Calculations on the (11-20) surface of Ga3SbAs2 [P3m1] (10.4 Å film) with HSEsol yield a CBM depth below vacuum of 3.94 eV.

Calculations on rhombohedral germanium(II) telluride(112̄0) surface (12.5 Å thick film) with optB88-vdW yield a CBM depth below vacuum of 4.03 eV. In the lab, GeTe (R3m) shows an electron affinity of 4.2 eV (2e+20 carriers per cm³, from Al-Al2O3-GeTe junction, tunnelling).

With PBE+D3, we obtain for Zn₂SeTe(112̄0) surface [R3m] (6.2 Å thick film) a CBM depth below vacuum of 3.34 eV.

With HSE06@PBE, we obtain for HfSnS₄(100) surface [P2₁] (12.4 Å thick film) a CBM depth below vacuum of 5.66 eV.

With HSEsol, we obtain for a sheet of Sb₄SeTe₅ [P2/m] (3L) a CBM depth below vacuum of 4.52 eV.

Calculations on a sheet of GeBiSbTe₄ [Pm] (1 layer thick) with HSE06 (remark: doubtful) yield a CBM depth below vacuum of 4.16 eV.

Calculations on a sheet of InGaS₂ [R3m] (2L) with PBE0@PBE (remark: doubtful) yield a CBM depth below vacuum of 3.64 eV.

Calculations on a sheet of Sb₂Se₃ (diantimony triselenide) [Pnma] (1 layer thick) with PBE+D3(BJ) yield a CBM depth below vacuum of 4.36 eV. Experiment gives Sb2Se3 (Pnma) an electron affinity of 4.15 eV.